Simulation summary

a rearranged form of bare β-Si3N4(0001), after adsorbing 0.7 HF per nm², 1.50 nm² cell
functional: r2SCAN+rVV10
remark: from a provisional projection
pre-modification mean ICOHP of the back bonds to Si that survive, at surface N that becomes bonded to 1 added H: -10.50 eV
mean ICOHP of the intact N–Si back bonds after modification, for surface N bonded to 1 added H: -8.39 eV